{"formula": "IrRh2In3", "case": "(010) film, about 13 Å thick ({110} on the underlying cubic axes), with Zn for the outermost In", "xc": "HSE06", "electronic density of states near the Fermi level (within about 0.2 eV) [states/eV per atom]": 0.324}
{"formula": "MgZn₃Te₄", "case": "(11-20)-oriented film, roughly 11 Å in thickness, outermost Te sites occupied by O", "xc": "HISS", "electron affinity (EA) [eV]": 2.92}